Calculations on the formation of Hf(CH3O)3(HCHO) and H2 from Hf(CH3O)4 and a free H atom via gas-phase abstraction with ωB97X-D3(BJ) yield a reacting C-H bond length in reactant 1 of 1.10 Å, a Mayer bond order of the reacting C-H bond in the first reactant of 0.98, a q_Hirshfeld(Hf) in the first reactant of 0.88 e and a partial charge on the reacting carbon atom of the first reactant (Hirshfeld) of -0.03 e.
Calculations on gaseous CHFCl⁺ (singlet, cation of: chlorofluoromethyl radical) with ωB97X-D3(BJ) yield a distance between the carbon and hydrogen atoms of 1.095 Å, a distance between the carbon and fluorine atoms of 1.252 Å, a distance between the carbon and chlorine atoms of 1.603 Å, an angle Cl-C-F of 121 degrees, an angle Cl-C-H of 123 degrees and an angle F-C-H of 117 degrees.
With ωB97X-D3(BJ), we obtain for the reactant complex for gas-phase abstraction from AlH(CH3)2 by CH3 to give AlH(CH2)(CH3) and CH4 (doublet state) a distance between the C and H atoms whose bond is broken in the reaction of 1.10 Å, a Mayer bond order of the C–H bond broken in the reaction of 0.94, a r_C–H (bond formed during the reaction) of 3.41 Å and a C-H MBO (bond formed on reaction) of 0.00.
Calculations on the transition state of the gas-phase abstraction Ir(EtCp)(chd) + CH3 → Ir(cyclo[C(CH2CH2)CHCHCHCH])(chd) + CH4 (doublet path; chd: 1,3-cyclohexadiene) with ωB97X-D3(BJ) yield a C-H distance (breaking bond) of 1.33 Å, a Mayer bond order (MBO) of the C–H bond being broken of 0.53, a forming C–H bond length of 1.37 Å and a Mayer bond order of the forming C-H bond of 0.54.
Calculations on the transition state of the gas-phase abstraction Ir(MeCp)(chd) + H → Ir(cyclo[C(CH2)CHCHCHCH])(chd) + H2 (doublet path; chd: 1,3-cyclohexadiene) with ωB97X-D3(BJ) yield a C-H distance (breaking bond) of 1.31 Å, a Mayer bond order (MBO) of the C–H bond being broken of 0.54, a r_H–H (bond being formed) of 0.98 Å and a Mayer bond order of the forming H-H bond of 0.46.
Calculations on the formation of B(CH2)(CH3)2 and H2 from B(CH3)3 and a free H atom via gas-phase abstraction with ωB97X-D3(BJ) yield a reacting C-H bond length in reactant 1 of 1.11 Å, a Mayer bond order of the reacting C-H bond in the first reactant of 0.91 and a partial charge on the reacting carbon atom of the first reactant (Hirshfeld) of -0.22 e.
Calculations on the transition state of the gas-phase abstraction Ru(dmpd)2 + OH → Ru(CH3C(CH2)CHC(CH2)CH2)(dmpd) + H2O (doublet path; dmpd: 2,4-dimethylpentadienyl) with ωB97X-D3(BJ) yield a C-H distance (breaking bond) of 1.33 Å, a Mayer bond order (MBO) of the C–H bond being broken of 0.55, a forming O–H bond length of 1.31 Å and a Mayer bond order of the forming O-H bond of 0.38.
Calculations on the transition state of the gas-phase abstraction Ir(EtCp)(chd) + H → Ir(cyclo[CH2CHCHCHCHCH])(EtCp) + H2 (doublet path; chd: 1,3-cyclohexadiene) with ωB97X-D3(BJ) yield a C-H distance (breaking bond) of 1.30 Å, a Mayer bond order (MBO) of the C–H bond being broken of 0.52, a r_H–H (bond being formed) of 0.98 Å and a Mayer bond order of the forming H-H bond of 0.45.